## β-N4Si3, Si vacancy defect complexed with an interstitial O atom (Vac_Si–O_i), charge -3, spin 1/2, about Cs symmetry, nucleus: N with 2 Si at 1.61 to 1.62 Å, 2.71 Å from the atom with the most spin, mean of 2 alike
HSE06 hybrid DFT results
principal ¹⁴N hyperfine value (smallest in size): 0.97 MHz
principal ¹⁴N hyperfine value (middle in size): 0.99 MHz
principal ¹⁴N hyperfine value (largest in size): 3.80 MHz
core-polarization part of the isotropic ¹⁴N hyperfine coupling: -0.69 MHz

## gas-phase dissociative ionization e⁻ + SiMe2(NMe2) → SiMe(NMe2) + CH3⁺ + 2 e⁻
PBE0-D3(BJ)//ωB97X-D3(BJ) results
remark: not checked against measurements
thermochemical threshold energy at 0 K: 12.16 eV

## Al2O3 (amorphous), reaction Al-O + H2O → Al-OH + H-O of one molecule with one Al-O bond, at one 1.72 Å bond picked for a low transition state, with the attacked Al bonded to 4 O, and the leaving O to 3 Al at angles of 127° and 148° to the bond
r²SCAN+rVV10 results
remark: this method missed its lab check on reaction energies; a learned potential made the glass; other bonds change too; the search is unsure in glasses with a metal; the attacked bond doesn't fully break; includes a lasting rearrangement of the glass
free energy of reaction (each gas at 1 bar, 25 °C): -0.41 eV
free energy of reaction (each gas at 1 bar, 400 °C): 0.24 eV
free energy of reaction (each gas at 1 bar, 900 °C): 1.07 eV

## a-InGaZnO4, Zn atom (neighbours O at 1.92, 1.94, 2.01 and 2.04 Å; nearest metal Ga at 3.24 Å; 2.35 Å from the defect) at an O vacancy (charge +2; the missing O was bonded to 1 In, 1 Ga and 2 Zn; nearest metals Zn at 2.2 Å, Zn at 2.4 Å, In at 2.4 Å, Ga at 3.0 Å and In at 3.6 Å)
LAK ΔSCF on r²SCAN geometries results
remark: not checked against measurements; a learned potential made the glass; includes a lasting rearrangement of the glass; without the cell's charged background, about 0.2 eV higher per unit of positive charge
core-level Zn 2p binding-energy shift (relative to its element's mean in the defect-free film): -0.37 eV

## individual NH3 molecule on an unsupported graphene monolayer containing a single-ring six-vacancy cluster with 6 O_C substitutions on its rim
rev-vdW-DF2 on r²SCAN+rVV10 geometries results
remark: r2SCAN+rVV10 missed its lab check on the few such cases measured; partly strain, at r2SCAN+rVV10's lattice constant
energy relative to the free gas (at the transition state for passing through): 0.321 eV
barrier to pass through the sheet from its physisorption well: 0.52 eV

## amorphous oxide with a metal composition of In:Ga:Zn = 2:2:1, O atom (neighbours Ga at 1.81 Å (which has 4 O), Ga at 1.92 Å (5 O), In at 2.18 Å (6 O)), defect-free, quenched sample 1, 1 eV broadening, energy scale calibrated to ZnO's measured peak
LAK with a full core hole on r²SCAN geometries results
remark: not checked against measurements; a learned potential made the glass
peak cross-section of the O K-edge absorption (1st of 3 peaks): 1.11 Mb
peak cross-section of the O K-edge absorption (2nd of 3 peaks): 0.58 Mb
peak cross-section of the O K-edge absorption (3rd of 3 peaks): 0.37 Mb

## InGaZnO4 (R3m) with Ge on 25% of the In sites (3.1×10²¹ cm⁻³), crystal with Ga and Zn in separate layers, periodic array of neutral dopants, at the undoped r2SCAN lattice, no spin-orbit coupling
TASK on r²SCAN geometries results
remark: not checked against measurements
dopant scattering potential for electrons (rms matrix element times cell volume, between states 1.12 Å⁻¹ apart and 2.69 eV from the band edge): 27 eV Å³

## rearranged form of bare monoclinic HfO2(001), after replacing 5.7 O per nm² by S, 1.05 nm² cell
HSE06//r²SCAN+rVV10 results
remark: a rebuilt layer, which a real surface needn't reach
highest occupied level of the slab's upper half (relative to vacuum): -7.50 eV
lowest unoccupied level of the slab's upper half (relative to vacuum): -4.03 eV

## w-AlN, interstitial Co atom (Co_i), in the lowest form on its migration path
GGA-PBEsol results
remark: not checked against measurements
relaxation volume (charge +1, Fermi level at the valence band top): 8.0 Å³
relaxation volume (charge +1, Fermi level at the conduction band bottom): 14.6 Å³

## OH-terminated amorphous SiO2 (4.1 OH nm⁻²), reaction O-H* + HfI4 → O-HfI3* + HI at a full inhibitor layer of acetic acid (bound by AcOH + OH* → C2H3O2* + H2O; 3.4 per nm²), less one molecule per cell,, 1.45 nm² cell
HSE06-D3(BJ)//r²SCAN+rVV10 results
remark: not checked against measurements; one patch of a glass that a learned potential made; the slab has a lower form
reaction energy (from the separated reactants to the adsorbed products): -1.37 eV

## amorphous gallium-zinc oxide (1:2 Ga:Zn), O atom (bonded to 2 Ga; 3.84 Å from the defect) at interstitial H (charge +1; as a hydroxyl; nearest metals Zn at 2.5 Å, Zn at 2.7 Å, Zn at 2.8 Å, Ga at 2.8 Å and Ga at 3.1 Å)
LAK on r²SCAN geometries results
remark: such values missed their lab check; a learned potential made the glass; includes a lasting rearrangement of the glass; the sign means little, as η is near 1
quadrupole coupling C_Q of ¹⁷O: -4.37 MHz

## (3-dimethylaminopropyl)dimethylindium adsorbed on bare Cu(111), coverage 1.14 per nm², intact
vdW-DF2 results
remark: the same calculation in r2SCAN+rVV10 missed its lab check; partly dissociated, with a bond stretched by over 18%; at best metastable, as a reacted form is lower in r2SCAN+rVV10
adsorption energy (negative if bound): -0.59 eV

## O interstitial in amorphous Ga-Zn-O (Ga:Zn = 1:5), at a site where it rests at charge 0 as a peroxide ion, with O bonded to Zn at 2.03 Å, Zn at 2.04 Å, Zn at 2.06 Å, and O bonded to Zn at 1.93 Å, Zn at 2.10 Å
DD-PBE0 results
remark: a learned potential made the glass; not checked against measurements, and a related check on crystals missed; a single hole may be bound too weakly; one site in one model
effective correlation energy U: -0.56 eV

## F-passivated Ge(111), reaction H2(g) + F* → H* + HF(g) (exchange with a surface group; the two bonds swap partners) at a surface Ge atom, 1.25 nm² cell
RPBE//r²SCAN+rVV10 results
remark: not checked against measurements; a state may be no true minimum
reaction energy (from the separated reactants to the adsorbed products, before desorption): 0.15 eV
desorption energy of the gaseous product: -0.10 eV

## N adatom on Ru(0001), 1.7 N atoms/nm², most stable site
rev-vdW-DF2 results
vibrational frequency of N in the fixed host (lowest of three modes): 482 cm⁻¹
vibrational frequency of N in the fixed host (middle of three modes): 483 cm⁻¹
vibrational frequency of N in the fixed host (highest of three modes): 543 cm⁻¹

## zinc blende AsGa [F-43m], substitutional Hf impurity at the Ga site (Hf_Ga), charge +1, no free-carrier scattering, 1e20 defects/cm³
HSE06 (partly with r²SCAN force constants) + T-matrix and Boltzmann transport results
remark: the same calculation in r2SCAN missed its lab check on dopants that give free carriers; from a small supercell, whose images affect the defect strongly
mean phonon-defect scattering rate from the mass change alone (0.5 THz): 0.028 ns⁻¹
mean phonon-defect scattering rate from the mass change alone (1 THz): 0.70 ns⁻¹
mean phonon-defect scattering rate from the mass change alone (1.5 THz): 12 ns⁻¹
mean phonon-defect scattering rate from the mass change alone (2 THz): 63 ns⁻¹
mean phonon-defect scattering rate from the mass change alone (3 THz): 22 ns⁻¹
mean phonon-defect scattering rate from the mass change alone (4 THz): 6.5 ns⁻¹

## Ti–O bond-breaking reaction of Ti(OH)3-OTi(OH)3 (TiO2 cluster model) in water with NH2OH as the O-nucleophile, 3 further explicit waters, etchant at 1 mol/L, direct path with no adduct
PBE0-D3(BJ)/SMD//B3LYP-D4 results
remark: this method missed its lab check; rough, as its top isn't a saddle; a lower path may exist; the metal has fewer neighbors than in many solids, so may react far more easily than its film; the metal may hold too few waters; ωB97M-V's barriers on metals are below measured ones; forms with a further bridge, which can be much lower, were left out
Gibbs energy barrier at 25 °C (largest rise from the reactants or any minimum reached first, even off the path): 37.5 kJ/mol
log10 of the Eyring rate per bond in s⁻¹ (25 °C, 1 mol/L of etchant): 6.2

## near-interface C dangling bond (three C–Si back bonds) in polar-face 4H-SiC/SiO2 after H addition, 0.9 Å into the 4H-SiC from interface 2, the C face, (000-1), of 4H-SiC against SiO2
HISS results
remark: one site in one model; a lower structure may be missing; the same calculation in HSE06 missed its lab check
passivation reaction energy (negative if exothermic) exchanging atoms with H2 molecules (Fermi level at mid-gap of 4H-SiC): -2.18 eV

## In–N bond oxidation in InCl2(H2O)-NH2 (InN cluster model) by aqueous H2O2, 3 further explicit waters, etchant at 1 mol/L, multistep oxidation
ωB97M-V/SMD//B3LYP-D4 results
remark: this method missed its lab check; probably too high, as this functional overestimates saddles with a long O-O bond; includes the metal's uptake of water; the metal may hold too few waters
Gibbs energy of the second transition state relative to the separated reactants (In-O forms, N-O forms, In-N breaks and O-O breaks, 25 °C): 132.7 kJ/mol

## hydroxylated β-Ga2O3(010), with 5.8 terminal OH and 5.8 bridging OH per nm², etch step *Ga + *OH + HCl(g) → *Ga-Cl + H2O(g) (HCl turning OH into H2O), 1.37 nm² cell
rev-vdW-DF2//r²SCAN+rVV10 results
remark: not checked against measurements; no saddle was found
overall barrier (largest rise from any state to a later one, desorption included): 0.72 eV

## H interstitial in amorphous Ga-Zn-O (Ga:Zn = 5:1), charge -1, as a hydroxyl whose O is bonded to Ga at 1.87 Å, Zn at 2.01 Å, Zn at 2.19 Å, with the next O 1.48 Å from H
r2SCAN meta-GGA results
remark: a learned potential made the glass; this method's wavenumbers just missed their lab check
harmonic O-H stretch wavenumber: 2517 cm-1
O-H bond length: 1.027 Å
Bader charge of H: 0.63 e

## the gas-phase dissociative ionization e⁻ + MoCl2I → MoCl2 + I⁺ + 2 e⁻
B2GP-PLYP-D3(BJ)//ωB97X-D3(BJ) results
remark: not checked against measurements; includes a large, rough spin-orbit shift
thermochemical threshold energy at 0 K: 13.04 eV

## the reaction SiO* → O* + Si* on Mo(110) precovered with 16.9 Si per nm², 1.12 nm² cell
rev-vdW-DF2 results
remark: not checked against measurements; the surface itself rearranges; the layer rearranges into a higher form than its reference, and a lower one may exist
reaction energy (each species adsorbed separately): -0.18 eV

## BrMo3S3 [R-3], r2SCAN structure
HSE06 hybrid DFT results
product ρλ of resistivity and mean free path (constant mean free path, along a): 37.1 ×10⁻¹⁶ Ω m²
product ρλ of resistivity and mean free path (constant mean free path, along c): 59.2 ×10⁻¹⁶ Ω m²
product ρλ of resistivity and mean free path (constant mean free path, from the conductivity's mean over directions): 42.4 ×10⁻¹⁶ Ω m²